Calculated properties

[DD-RSH-CAM] wurtzite CdS, Si(Cd): closest silicon–sulfur distance, charge state +2 = 2.16 Å, distance of the Si atom from the lattice site, charge +2 = 0.01 Å, closest silicon–sulfur distance, charge state 0 = 2.31 Å, distance of the Si atom from the lattice site, charge 0 = 0.16 Å